Calculated properties

formula; symmetry; system; functional; N(E) within ~0.4 eV of EF [states/eV per atom]
MgLa2CBi; P4/mmm, No. 123; neutral interstitial B, 40-atom cell; AM05; 0.473
SrMgAl3; I-4m2, No. 119; neutral Mg self-interstitial, 45-atom cell; PBEsol; 0.321